Simulation summary

Within r²SCAN, In7Sn2 in P-31m, #162 (remark: doubtful) is found to have a DOS near EF (about ±0.2 eV) of 0.440 states/eV per atom.

Within HSE06, Hf5AlC2 in P-6m2, #187 is found to have a DOS near EF (about ±0.2 eV) of 0.275 states/eV per atom.

Ge9C in R3m, #160 (uniaxial ε_[0001] = +1.6%, ε⊥ = 0) was studied in GGA-PBEsol, where its DOS near EF (about ±0.2 eV) equals 0.088 states/eV per atom, its E_strain equals 2.793 meV atom⁻¹ and its σ_uniaxial (tensile > 0) equals 2.636 GPa.

Within r²SCAN, TaNbW2C2 in P3m1, #156 is found to have a DOS near EF (about ±0.2 eV) of 0.329 states/eV per atom, an isotropically averaged Drude plasma energy of 5.727 eV, an ωp (basal plane) of 5.513 eV, a Drude ħω_p (c-axis component) of 6.131 eV, a ⟨ρλ⟩ (orientational average) of 11.00 10⁻¹⁶ Ω m² and a (ρλ)_ab of 11.62 10⁻¹⁶ Ω m².

Within GGA-PBEsol, TaZr3C2N2 in P-6m2 is found to have a DOS near EF (about ±0.2 eV) of 0.359 states/eV per atom, a shear modulus (VRH average) of 164.1 GPa, a Young's modulus (Voigt–Reuss–Hill average) of 409.5 GPa, a second-order elastic constant C11 of 509.6 GPa, a second-order elastic constant C12 of 158.2 GPa and a second-order elastic constant C13 of 136.8 GPa.

Within r2SCAN+rVV10, W3VCN in Imm2 is found to have a DOS near EF (about ±0.2 eV) of 0.376 states/eV per atom.

Within HSE06, Pt4NbW3 in I4/mmm, #139 (remark: doubtful) is found to have a DOS near EF (about ±0.2 eV) of 0.442 states/eV per atom.

Within MS0, Pb2Fe2OS2F2 in I4/mmm, #139 is found to have a DOS near EF (about ±0.2 eV) of 0.256 states/eV per atom, a spin polarisation in the vicinity of the Fermi level of 16.75 % and a largest atomic spin magnetic moment of 3.490 μB.

Within LDA, Na2AgAuSe2 in P-6m2, #187 is found to have a DOS near EF (about ±0.2 eV) of 0.034 states/eV per atom.

SrMg2PtZn in I4mm, #107 was studied in OFR2, where its DOS near EF (about ±0.2 eV) equals 0.471 states/eV per atom.

Rh2Ni3 in Immm, #71 ((100) plane strained biaxially by -1.5%) was studied in HSE06, where its DOS near EF (about ±0.2 eV) equals 0.381 states/eV per atom, its spin polarisation in the vicinity of the Fermi level equals -44.49 %, its largest atomic spin magnetic moment equals 1.119 μB, its E_strain equals -8.313 meV atom⁻¹ and its average in-plane stress (tensile positive) equals -5.364 GPa.

Within LDA, TiAuZn2 in F-43m, #216 is found to have a DOS near EF (about ±0.2 eV) of 0.486 states/eV per atom and an average Fermi velocity of 4.087 10⁵ m/s.

Within HSE06+D3(BJ), Ti3S2Se4 in P3m1, #156 ((0001) plane strained biaxially by +0.5%) is found to have a DOS near EF (about ±0.2 eV) of 0.112 states/eV per atom, an E_strain of 0.508 meV atom⁻¹ and an average in-plane stress (tensile positive) of 0.867 GPa.

Rh2In3 in P-3m1, #164 was studied in r2SCAN+rVV10, where its DOS near EF (about ±0.2 eV) equals 0.609 states/eV per atom.

Ir2In2B in Immm, #71 (under an applied pressure of 1.5 GPa) was studied in r²SCAN, where its DOS near EF (about ±0.2 eV) equals 0.299 states/eV per atom.

TiWAl in Cmcm, #63 was studied in GGA-PBEsol, where its DOS near EF (about ±0.2 eV) equals 0.702 states/eV per atom, its shear modulus (VRH average) equals 73.83 GPa, its Young's modulus (Voigt–Reuss–Hill average) equals 194.1 GPa, its isotropically averaged Drude plasma energy equals 4.190 eV, its ⟨ρλ⟩ (orientational average) equals 11.97 10⁻¹⁶ Ω m² and its ν (Hill average) equals 0.315.